{"formula": "InAl3As4", "sg": "No. 215", "case": "Li atom occupying an Al lattice site, an ordered alloy", "xc": "HSE06", "nearest-neighbour distance dNN of Li (neighbour: As), charge 0 [Å]": 2.51, "displacement of Li from the lattice site in charge state 0 [Å]": 0.01, "nearest-neighbour distance dNN of Li (neighbour: As), charge -1 [Å]": 2.45, "displacement of Li from the lattice site in charge state -1 [Å]": 0.07, "nearest-neighbour distance dNN of Li (neighbour: As), charge -2 [Å]": 2.47, "displacement of Li from the lattice site in charge state -2 [Å]": 0.01}
{"formula": "wurtzite aluminum nitride", "case": "B atom occupying an Al lattice site paired with an Y atom occupying an Al lattice site, charge +1, spin 1/2, about Cs symmetry, nucleus: N with 3 Al at 1.91 to 1.94 Å and 1 Y at 2.96 Å, with the most spin", "xc": "DD-PBE0 on HSE06 geometries", "isotropic ¹⁴N hfcc [MHz]": 24.7, "¹⁴N anisotropic hyperfine constant b (A∥ = a + 2b) [MHz]": 36.8, "¹⁴N quadrupole coupling constant e²qQ/h [MHz]": 5.57, "Voronoi spin population of the atom [electrons]": 0.813}
{"formula": "cubic yttrium oxide", "sg": "No. 206", "case": "Ca atom occupying an Y lattice site paired with a Ge atom occupying an Y lattice site, charge +2, spin 1, on the Y site with 6 O at a mean 2.28 Å and the Y site with 6 O at a mean 2.28 Å, about C1 symmetry, nucleus: Ca with 6 O at 2.30 to 2.68 Å, part of the defect, 2.38 Å from the atom with the most spin", "xc": "HSE06", "remark": "the isotropic part lacks core polarization", "⁴³Ca Fermi contact coupling [MHz]": 1.35, "anisotropic ⁴³Ca hyperfine constant b (A∥ = a + 2b) [MHz]": -0.04}
{"formula": "amorphous gallium-zinc oxide (1:5 Ga:Zn)", "case": "Zn atom (bonded to 5 O; 2.71 Å from the defect) at interstitial H (charge +1; as a hydroxyl; nearest metals Ga at 2.4 Å, Zn at 2.4 Å, Zn at 2.5 Å, Ga at 2.6 Å and Zn at 2.7 Å)", "xc": "r²SCAN", "remark": "such values missed their lab check; a learned potential made the glass", "⁶⁷Zn quadrupole coupling constant (C_Q) [MHz]": -11.4, "asymmetry parameter η of the electric field gradient tensor": 0.30}
{"formula": "diamond cubic silicon", "sg": "No. 227", "case": "substitutional Pt impurity paired with a substitutional Sn impurity, charge -1, spin 1/2, about C1 symmetry, nucleus: Si with 4 Si at 2.31 to 2.36 Å, 3.88 Å from the atom with the most spin", "xc": "HSE06", "remark": "sensitive to the k-mesh; the isotropic part lacks core polarization", "eigenvalue of A(²⁹Si) closest to zero [MHz]": -24.3, "middle principal silicon-29 HFC value by magnitude [MHz]": -24.4, "largest-magnitude principal component of A(²⁹Si) [MHz]": -32.5}
{"formula": "reaction IrCl3* → IrCl2* + Cl* on Si-terminated IrSi(011) (axes b < a < c) precovered with 3.8 N(CH3)2 per nm²", "case": "1.57 nm² cell", "xc": "RPBE//rev-vdW-DF2", "remark": "the saddle has no imaginary mode on a rigid slab; the layer rearranges into a higher form than its reference, and a lower one may exist; an earlier saddle may be higher", "transition-state energy referenced to the vapor-phase reactant [eV]": -1.89}
{"formula": "3C-silicon carbide", "case": "Al atom occupying a Si lattice site paired with an Al atom occupying a Si lattice site, 3C polytype, charge -1, spin 1/2, about C2v symmetry, nucleus: C with 4 Si at 1.88 to 1.90 Å, 6.17 Å from the atom with the most spin, mean of 2 alike", "xc": "HSE06", "principal ¹³C hyperfine coupling constant of smallest magnitude [MHz]": 1.57, "¹³C hyperfine tensor eigenvalue with the second-largest absolute value [MHz]": 1.59, "A(¹³C) principal value (largest in magnitude) [MHz]": 9.14, "core spin-polarisation contribution to the ¹³C Fermi contact term [MHz]": -2.77}
{"formula": "WO3 (tungsten trioxide)", "sg": "No. 14", "case": "interstitial Mn atom", "xc": "DD-RSH-CAM", "remark": "a lower state may be missing; a less sure level; less sure for a partly filled d or f shell; an unsure finite-size correction; this method missed its lab check", "transition level (7+/3+) above Ev [eV]": 1.29, "transition level (7+/3+) below Ec [eV]": 2.57}
{"formula": "AlF3 (aluminum fluoride)", "case": "struck Al lattice atom, α-AlF3 structure, bonded to 6 F, 176-atom cell at 0 K, kicked along [-0.73 1 -0.27 0.68], 43° from pointing at a bonded neighbour, on a line that passes 0.8 Å from the F atom 3.6 Å ahead, one trajectory after a recoil of 29.7 eV", "xc": "r2SCAN molecular dynamics", "kinetic energy of the primary knock-on atom at 3.86 fs [eV]": 25.61, "kinetic energy of the primary knock-on atom at 5.43 fs [eV]": 22.07, "kinetic energy of the primary knock-on atom at 7.07 fs [eV]": 18.53, "kinetic energy of the primary knock-on atom at 10.74 fs [eV]": 14.09, "kinetic energy of the primary knock-on atom at 16.18 fs [eV]": 10.99, "kinetic energy of the primary knock-on atom at 23.73 fs [eV]": 5.50}
{"formula": "ClF3 adsorbed on a bare GaN(10-10) slab", "case": "coverage 1.01 per nm², reacted: split into Cl (on N) and 3 × F (on Ga), 3 Cl-F bonds opened", "xc": "RPBE-D3//r2SCAN+rVV10", "remark": "not checked against measurements", "reactive adsorption energy from the gas (negative if exothermic) [eV]": -7.41}
{"formula": "shorted capacitor of wurtzite Al0.67Sc0.33N (0001) on Pt(111) and under Zr-ended ZrN(111)", "case": "8 cation planes thick, ordered alloy with zigzag chains of the rarer cation, fcc Pt and rock-salt ZrN strained to fit the film, abrupt single-domain model, polarized toward the top interface, at the interface that the polarization points toward", "xc": "r2SCAN+rVV10", "remark": "not checked against measurements", "areal number density of film N to electrode Zr contacts [per nm²]": 10.9, "shortest N(film)–Zr(electrode) distance [Å]": 2.76, "⟨d⟩ of N(film)–Zr(electrode) contacts [Å]": 2.79, "areal number density of film Al to electrode Zr contacts [per nm²]": 21.7, "shortest Al(film)–Zr(electrode) distance [Å]": 2.93, "⟨d⟩ of Al(film)–Zr(electrode) contacts [Å]": 2.94}
{"formula": "wurtzite GaN with 12.5% Ca and 12.5% Ge on the cation sublattice", "case": "stress-free, one quasi-random Ga36Ca6Ge6N48 cell, single domain", "xc": "GGA-PBEsol", "remark": "not checked against measurements", "stiffness coefficient C11 [GPa]": 277, "stiffness coefficient C12 [GPa]": 120, "stiffness coefficient C13 [GPa]": 96, "stiffness coefficient C33 [GPa]": 291, "stiffness coefficient C44 [GPa]": 74}
{"formula": "initially bare α-Al2O3(0001), then modified (O replaced by 2 F: 7.3 per nm²)", "case": "recoil ejection of AlF from the surface, kick along the outward normal to the group AlF as a whole, which has 1 Al-O and 2 Al-F bonds to the surface and whose Al lies 0.88 Å below the highest atom, 1.37 nm² cell at 0 K, one trajectory after a recoil of 8.51 eV", "xc": "r2SCAN molecular dynamics", "outgoing polar angle θ_out of AlF3 at the point of escape [degrees]": 56, "in-plane translational energy of AlF3 on leaving the surface [eV]": 0.63, "rovibrational kinetic energy of AlF3 as it clears the surface [eV]": 0.93, "kinetic energy Ek of the slab as the AlF3 comes free of the surface [eV]": 0.49, "Δr_max of the slab atoms as the ejected AlF3 comes clear [Å]": 0.32}
{"formula": "NH2O⁻ attack on the germanium model cluster GeH2(GeH3)-H in water with cleavage of the Ge–H bond", "case": "3 further explicit waters, etchant at 1 mol/L, associative path", "xc": "LC-ωPBE-D3(BJ)/SMD//B3LYP-D4", "remark": "this method missed its lab check; no saddle was found, so a constrained structure stands in for it", "free energy of the second transition state (Ge–H bond breaking) relative to the isolated reactants at 25 °C [kJ mol⁻¹]": 124.2}
{"formula": "diamond-cubic germanium", "sg": "No. 227", "case": "substitutional N impurity paired with a substitutional Si impurity, at the measured lattice, charge 0, spin 1/2, about Cs symmetry, nucleus: Ge with 4 Ge at 2.45 Å, 6.17 Å from the atom with the most spin, mean of 2 alike", "xc": "DD-PBE0 on HSE06 geometries", "Voronoi spin population of the atom [electrons]": 0.020}
{"formula": "alpha-quartz germanium dioxide", "case": "interstitial H atom, net spin 1 μB at charge 0 and 0 μB at charge -1", "xc": "DD-r2SCAN", "remark": "one charge is never the lowest (negative U); one vibration describes it poorly; such values missed their lab check", "HR factor, q = 0, starting at the q = -1 geometry": 150, "effective phonon frequency ħΩ for charge state 0 in the 0/-1 configuration coordinate diagram [meV]": 18, "HR factor, q = -1, starting at the q = 0 geometry": 69, "effective phonon frequency ħΩ for charge state -1 in the 0/-1 configuration coordinate diagram [meV]": 26, "PL FWHM (0 K, hole capture, initial charge -1) [eV]": 0.55}
{"formula": "amorphous In-Ga-Zn-O (In:Ga:Zn = 3:1:1)", "case": "O atom (bonded to 1 In and 2 Ga at 1.85 to 2.21 Å), defect-free, quenched sample 6", "xc": "HSE06 on r2SCAN geometries", "remark": "such values missed their lab check; a learned potential made the glass", "oxygen-17 quadrupolar coupling C_Q [MHz]": 3.49}
{"formula": "one H atom on free-standing graphene with a trivacancy", "xc": "rev-vdW-DF2 on r2SCAN+rVV10 geometries", "remark": "barely checked against measurements", "adsorption energy E_ads at the most favourable site (referenced to the free atom, positive means bound) [eV]": 5.08, "deepest-site energy with respect to half a H2 molecule [eV]": -2.65, "ΔE vs a pristine-sheet adatom (deepest site) [eV]": -4.13}
{"formula": "ferroelectric orthorhombic hafnium oxide", "case": "Sr atom occupying a Hf lattice site paired with an interstitial H atom, charge 0, spin 1/2, about C1 symmetry, nucleus: H with 1 O at 0.97 Å, 1 Sr at 2.41 Å and 1 Hf at 2.48 Å, part of the defect, 3.54 Å from the atom with the most spin", "xc": "r2SCAN on HSE06 geometries", "remark": "this charge is never the stable one; the electron may be partly the host's own", "isotropic component of the ¹H hyperfine tensor [MHz]": -0.01, "¹H anisotropic hyperfine constant b (A∥ = a + 2b) [MHz]": 1.20, "Voronoi spin population of the atom [electrons]": 0.000}
{"formula": "hydrogenated amorphous silicon carbide (SiC:H) with 42% H (modelled as Si40C44H60)", "case": "reaction Si-H + HBr → Si-Br + H2 of one molecule with one Si-H bond, at one 1.49 Å bond picked for a low transition state, with the attacked Si bonded to 1 H and 3 C, and the leaving H to 1 Si", "xc": "transition-state theory on r2SCAN+rVV10", "remark": "not checked against measurements; the glass is a bond-switching model; no tunnelling or back reaction", "log10 of the frequency factor in s⁻¹ at 900 °C, zero-point term included": 13.1}
{"formula": "amorphous In-Ga-Zn-O (In:Ga:Zn = 1:4:1)", "case": "Zn atom (bonded to 5 O; to 4 O without the defect; 2.47 Å from the defect) at interstitial H (charge -1; as a hydroxyl; nearest metals Ga at 2.5 Å, Zn at 2.5 Å, Ga at 2.5 Å, Ga at 2.5 Å and Ga at 2.7 Å)", "xc": "HSE06 on r2SCAN geometries", "remark": "such values missed their lab check; a learned potential made the glass; metals trap two of the electrons, and in HSE06 such forms are almost never as stable as charge +1; includes a lasting rearrangement of the glass", "⁶⁷Zn quadrupole coupling constant (C_Q) [MHz]": -15.5}
{"formula": "F_O in amorphous In-Zn oxide (In:Zn = 2:1)", "xc": "DD-PBE0", "remark": "a learned potential made the glass; not checked against measurements; the sites that gave a value needn't be typical; some of the neutral vacancies are shallow in r2SCAN, and may ionise in a larger cell", "standard deviation over sites of the Fermi level, counted upwards from the conduction band minimum, at which the ion takes two electrons and parts into a neutral O vacancy and a distant ion (charge +1) [eV]": 0.27}
{"formula": "ScF3(100) surface at its five-coordinated site", "case": "ligand transfer F* + Sn(acac)2 → acac* + SnF(acac), which hands acac to a top Sc atom (originally bonded to 5 F), 1.62 nm² cell", "xc": "r2SCAN+rVV10", "remark": "this method missed its lab check on barriers; a higher saddle may lie on the way; a lower path may exist; the product has a lower form; the saddle covers only a later part of the step", "effective activation energy Ea,eff (largest uphill climb from any state to a later one, desorption included) [eV]": 2.07}
{"formula": "Ni in place of one Ti atom 5.1 Å below the Si/Ti-terminated TiSi(210) surface", "case": "axes b < c < a", "xc": "rev-vdW-DF2", "remark": "this method missed its lab check on pure metals", "substitution energy relative to bulk Ti and ferromagnetic bulk Ni [eV]": 2.15}
{"formula": "hexagonal La2O3", "sg": "P-3m1", "case": "interstitial Zn", "xc": "r²SCAN", "nearest-neighbour distance dNN of Zn (neighbour: O), charge -1 [Å]": 2.29}
{"formula": "Ni3Al (trinickel aluminide)", "sg": "No. 221", "case": "random substitution of aluminum by nickel, 2.9 per 100 lattice sites, or 12% of the Al sites, begun with parallel moments", "xc": "GGA-PBEsol", "remark": "any ferromagnetism of this host is weak, and may not be real", "average magnitude of the atomic magnetic moments [μ_B]": 0.23, "max. abs. site magnetic moment [μ_B]": 0.68}
{"formula": "rutile titanium dioxide", "case": "Fe atom occupying a Ti lattice site, net spin 4 μB at charge 0 and 5 μB at charge -1", "xc": "r²SCAN", "remark": "depends on the cell's size; this method missed its lab check", "acceptor level (0/-) above Ev [eV]": 0.59, "acceptor level (0/-) below Ec [eV]": 1.63}
{"formula": "amorphous In-Ga oxide (In:Ga = 1:1)", "case": "Ga atom (bonded to 4 O; to 5 O without the defect; 2.36 Å from the defect) at an O vacancy with one H 3.0 Å away (charge +1; as H on metal; the missing O was bonded to 2 In and 2 Ga; the metals nearest to the vacant site are In at 2.2 Å, Ga at 2.4 Å, Ga at 2.4 Å, In at 2.8 Å and Ga at 3.4 Å)", "xc": "LAK on r2SCAN geometries", "remark": "such values missed their lab check; a learned potential made the glass", "nuclear quadrupole coupling constant C_Q of ⁷¹Ga [MHz]": -17.7}
{"formula": "baddeleyite (zirconia)", "case": "F atom occupying an O lattice site paired with an interstitial F atom, charge -1, spin 1/2, on the O site with 3 Zr at a mean 2.09 Å, about C1 symmetry, nucleus: Zr with 6 O at 2.03 to 2.30 Å and 1 F at 2.34 Å, 3.42 Å from the atom with the most spin", "xc": "r2SCAN on HSE06 geometries", "remark": "not checked against measurements", "e²qQ/h (⁹¹Zr) [MHz]": -42.0}
{"formula": "Ni adatom at the Se surface of suspended single-layer Janus 2H-WSSe", "xc": "r2SCAN+rVV10", "remark": "such values missed their lab check", "donor level (+/0) above Ev [eV]": -0.13, "donor level (+/0) below Ec [eV]": 1.98, "ε(+1/0) − E_vac [eV]": -5.80, "acceptor level (0/-) above Ev [eV]": 2.22, "acceptor level (0/-) below Ec [eV]": -0.37, "ε(0/-1) − E_vac [eV]": -3.45}
{"formula": "diffusion of the interstitial N along the (112)[1-10] symmetric tilt grain boundary in C11b MoSi2", "xc": "GGA-PBEsol", "remark": "not checked against measurements", "energy barrier to migration along [1-10] [eV]": 0.52, "energy barrier to migration along [11-1] [eV]": 0.83, "minimum migration barrier over directions, relative to the bulk value [eV]": -0.42, "migration barrier in the easiest direction minus the bulk's, plus the segregation energy [eV]": -1.63}
{"formula": "(0001) surface of α-quartz (SiO2) with 9.7 geminal silanol groups per nm²", "case": "Si atom (bonded to 2 Cl, and to O of the surface) of intact adsorbed SiCl2, coverage 0.70 per nm²", "xc": "HSE06 ΔSCF on r2SCAN+rVV10 geometries", "remark": "its lab check passed, but had no case like this", "Si 2p3/2 BE (vs. E_vac of the adsorbate-free surface, one-point calibration to experiment) [eV]": 107.82, "Si 2p3/2 BE shift from the substrate signal [eV]": -0.92}